| Formula | Space group | experiment | Theory | Result |
|---|---|---|---|---|
| PbPd<sub>9</sub> | Cmmm | - | r²SCAN | D<sub>calc</sub> 12.34 g/cm3; energy relative to competing phases 18 meV/atom; energy of cohesion 4.08 eV/atom; total DOS at the Fermi energy 1.09 per eV per atom |
| BaTi2Se5 | P-3m1 | - | r²SCAN | D<sub>calc</sub> 5.21 g/cm3; energy relative to competing phases 46 meV/atom; energy of cohesion 4.55 eV/atom; total DOS at the Fermi energy 0.14 per eV per atom |
| Cu2HfRuS5 | I-4 | - | r²SCAN+rVV10 | D<sub>calc</sub> 5.94 g/cm3; energy relative to competing phases 70 meV/atom; energy of cohesion 4.97 eV/atom; total DOS at the Fermi energy 0.58 per eV per atom |
| AlN<sub>5</sub>Zr<sub>3</sub> | P2<sub>1</sub>/c | - | r²SCAN+rVV10 | D<sub>calc</sub> 5.50 g/cm3; energy relative to competing phases 44 meV/atom; energy of cohesion 6.86 eV/atom |
| AgAlO<sub>3</sub>Zn | P2<sub>1</sub>/m | - | r²SCAN | D<sub>calc</sub> 6.00 g/cm3; energy relative to competing phases 40 meV/atom; energy of cohesion 4.70 eV/atom |
| Te<sub>5</sub>Ti<sub>4</sub> | C2/c | - | r²SCAN+rVV10 | D<sub>calc</sub> 6.19 g/cm3; energy relative to competing phases 39 meV/atom; energy of cohesion 4.40 eV/atom; total DOS at the Fermi energy 0.35 per eV per atom |
| Ga<sub>2</sub>GeO<sub>5</sub> | C2/c | Ga2GeO5 (Pnnm): density = 4.98 g/cm³ | r²SCAN | D<sub>calc</sub> 6.24 g/cm3; energy relative to competing phases 28 meV/atom; energy of cohesion 4.93 eV/atom |
| Fe<sub>2</sub>O<sub>19</sub>Ti<sub>8</sub> | Amm2 | - | r²SCAN+U | D<sub>calc</sub> 4.16 g/cm3; energy relative to competing phases 67 meV/atom |
| HfMnNiSi<sub>2</sub>Ti | P2<sub>1</sub>/m | - | r²SCAN+rVV10 | D<sub>calc</sub> 7.75 g/cm3; energy relative to competing phases 12 meV/atom; energy of cohesion 5.73 eV/atom; total DOS at the Fermi energy 0.39 per eV per atom |
| La<sub>2</sub>O<sub>6</sub>RhY | Pmn2<sub>1</sub> | - | r²SCAN | D<sub>calc</sub> 6.80 g/cm3; energy relative to competing phases 34 meV/atom; energy of cohesion 6.50 eV/atom |
| lithium indium ditelluride | R-3m | LiInTe2 (tetragonal, I-42d): density = 4.87 g/cm³ | r²SCAN+rVV10 | D<sub>calc</sub> 5.82 g/cm3; energy relative to competing phases 86 meV/atom; energy of cohesion 2.98 eV/atom |
| Sn2(PO4)Cl | Cmcm | - | r²SCAN+rVV10 | D<sub>calc</sub> 4.39 g/cm3; energy relative to competing phases -12 meV/atom; energy of cohesion 4.79 eV/atom |
| Ba<sub>5</sub>Li<sub>2</sub>O<sub>15</sub>TeW<sub>2</sub> | P6<sub>3</sub>mc | - | r²SCAN+U | D<sub>calc</sub> 6.91 g/cm3 |
| ReSi18(NH)9(NH2)N20 | P1 | - | r²SCAN | D<sub>calc</sub> 3.03 g/cm3; energy of cohesion 5.28 eV/atom |
| CoMg<sub>6</sub>O<sub>8</sub> | Fm-3m | - | r²SCAN+U | D<sub>calc</sub> 3.81 g/cm3; energy relative to competing phases -1 meV/atom |
| F<sub>3</sub>LiOV | P-1 | - | r²SCAN+U+rVV10 | D<sub>calc</sub> 2.89 g/cm3; energy relative to competing phases 142 meV/atom; total DOS at the Fermi energy 0.33 per eV per atom |
| Fe<sub>2</sub>Ga<sub>2</sub>Ge<sub>3</sub> | I4/mmm | - | r²SCAN | D<sub>calc</sub> 7.00 g/cm3; energy relative to competing phases 324 meV/atom; energy of cohesion 3.55 eV/atom; total DOS at the Fermi energy 0.37 per eV per atom |
| BaHfTe<sub>2</sub> | P6<sub>3</sub>/mmc | - | r²SCAN | D<sub>calc</sub> 7.49 g/cm3; energy relative to competing phases 327 meV/atom; energy of cohesion 4.37 eV/atom; total DOS at the Fermi energy 0.65 per eV per atom |
| O<sub>5</sub>RhSc<sub>2</sub> | Cc | - | r²SCAN | D<sub>calc</sub> 4.97 g/cm3; energy relative to competing phases 77 meV/atom; energy of cohesion 6.16 eV/atom; total DOS at the Fermi energy 0.18 per eV per atom |
| Pb3SnTe4 | P4/mmm | - | r²SCAN+rVV10 | D<sub>calc</sub> 7.73 g/cm3; energy relative to competing phases 5 meV/atom; energy of cohesion 3.28 eV/atom |
| Ge<sub>3</sub>Ni | R-3m | - | r²SCAN | D<sub>calc</sub> 6.32 g/cm3; energy relative to competing phases 117 meV/atom; energy of cohesion 4.09 eV/atom; total DOS at the Fermi energy 0.28 per eV per atom |
| ordered In<sub>0.5</sub>Ga<sub>1.5</sub>O<sub>3</sub> | Pna2<sub>1</sub> | - | r²SCAN | D<sub>calc</sub> 6.34 g/cm3; energy relative to competing phases 34 meV/atom; energy of cohesion 4.79 eV/atom |
| FeSiTi | Pnma | FeSiTi (ordered Fe2P-type superstructure, orthorhombic, Ima2): density = 5.57 g/cm³ (directly measured density) | r²SCAN | D<sub>calc</sub> 5.44 g/cm3; energy relative to competing phases -33 meV/atom; energy of cohesion 5.32 eV/atom; total DOS at the Fermi energy 0.25 per eV per atom |
| AsC<sub>3</sub>Sb<sub>5</sub> | Cmm2 | - | r²SCAN+rVV10 | D<sub>calc</sub> 6.10 g/cm3; energy relative to competing phases 651 meV/atom; energy of cohesion 3.81 eV/atom |